Simulation summary

(100)-oriented AlLi2O4V surface in Pmmn, No. 59, 6.1 Å thick film / GGA-PBEsol / surface energy per unit area: 0.73 J/m²